First-principles data

At the LAK on r2SCAN geometries level, a Ga atom (bonded to 5 O; 2.88 Å from the defect) at interstitial H (charge -1; as H on metal; nearest metals Ga at 1.6 Å, Ga at 1.9 Å, Ga at 2.9 Å, Ga at 3.0 Å and Ga at 3.4 Å) in amorphous Ga2O3 (remark: such values missed their lab check; a learned potential made the glass; usually not the lowest form at this charge; includes a lasting rearrangement of the glass) shows a quadrupole coupling C_Q of ⁷¹Ga of -10.0 MHz. According to HSE06 on r2SCAN geometries, a Ga atom (bonded to 4 O; 3.65 Å from the defect) at an O vacancy (charge 0; the missing O was bonded to 2 Ga and 2 Zn; nearest metals Zn at 2.1 Å, Ga at 2.2 Å, Ga at 2.2 Å, Zn at 2.3 Å and Ga at 3.5 Å) in amorphous gallium zinc oxide with an atomic Ga:Zn ratio of 2:1 (remark: such values missed their lab check; a learned potential made the glass) has a quadrupole coupling C_Q of ⁷¹Ga of -12.8 MHz. According to HSE06 on r2SCAN geometries, a Ga atom (bonded to 4 O; 3.99 Å from the defect) at an O vacancy holding one H (charge +1; as H on metal; the missing O was bonded to 1 In and 2 Ga; nearest metals Ga at 1.8 Å, Ga at 1.9 Å, In at 2.4 Å, Ga at 3.2 Å and Ga at 3.5 Å) in amorphous 1:4:1 indium-gallium-zinc oxide (remark: such values missed their lab check; a learned potential made the glass) has a quadrupole coupling C_Q of ⁷¹Ga of 15.5 MHz. According to HSE06 on r2SCAN geometries, a Ga atom (bonded to 4 O; 3.94 Å from the defect) (the higher in coupling of 2 such) at an O vacancy (charge +2; the missing O was bonded to 3 Ga; nearest metals Ga at 2.1 Å, Ga at 2.6 Å, Ga at 2.7 Å, Ga at 2.9 Å and Ga at 3.8 Å) in amorphous gallium zinc oxide with an atomic Ga:Zn ratio of 5:1 (remark: such values missed their lab check; a learned potential made the glass; includes a lasting rearrangement of the glass) has a quadrupole coupling C_Q of ⁷¹Ga of 24.5 MHz. According to HSE06 on r2SCAN geometries, a Ga atom (bonded to 4 O; 3.19 Å from the defect) at an O vacancy with one H 2.8 Å away (charge -1; as H on metal; the missing O was bonded to 3 Ga; the metals nearest to the vacant site are Ga at 1.5 Å, Ga at 1.7 Å, Ga at 2.2 Å, Ga at 3.2 Å and Ga at 3.3 Å) in amorphous In-Ga oxide (In:Ga = 1:5) (remark: such values missed their lab check; a learned potential made the glass; metals trap two of the electrons, and in HSE06 such forms are almost never as stable as charge +1) has a quadrupole coupling C_Q of ⁷¹Ga of -16.6 MHz. At the HSE06 on r2SCAN geometries level, a Ga atom (bonded to 4 O and 1 H; to 5 O without the defect; 1.73 Å from the defect) at an O vacancy holding one H (charge -1; as H on metal; the missing O was bonded to 1 Ga and 3 Zn; nearest metals Zn at 1.7 Å, Ga at 1.7 Å, Zn at 1.8 Å, Zn at 2.1 Å and Zn at 3.7 Å) in amorphous gallium zinc oxide with an atomic Ga:Zn ratio of 1:1 (remark: such values missed their lab check; a learned potential made the glass; it may ionize in a larger cell; metals trap two of the electrons) shows a quadrupole coupling C_Q of ⁷¹Ga of 11.0 MHz. According to LAK on r2SCAN geometries, a Ga atom (bonded to 5 O; 3.73 Å from the defect) at interstitial H (charge -1; as a hydroxyl; nearest metals Ga at 2.3 Å, In at 2.5 Å, In at 2.5 Å, In at 2.8 Å and Ga at 3.1 Å) in amorphous indium gallium oxide with an atomic In:Ga ratio of 1:2 (remark: such values missed their lab check; a learned potential made the glass; metals trap two of the electrons, and in HSE06 such forms are almost never as stable as charge +1; includes a lasting rearrangement of the glass) has a quadrupole coupling C_Q of ⁷¹Ga of -20.9 MHz.